Computed values

According to rev-vdW-DF2, Hf(HCl)(NH2)Cp2Cl adsorbed on Hf/N-terminated HfN(100) (remark: an adsorbate's ring lies on the surface, and has nearly left its metal; some starts fell apart, so it may be short-lived) has a closest Hf(ads)–N(surf) contact of 2.17 Å, a nearest-neighbour distance from adsorbate Hf to surface Hf of 2.99 Å, a closest C(ads)–Hf(surf) contact of 2.37 Å, a closest Cl(ads)–Hf(surf) contact of 2.66 Å, a closest N(ads)–Hf(surf) contact of 2.26 Å and a maximum C-C bond length within the adsorbate of 1.50 Å.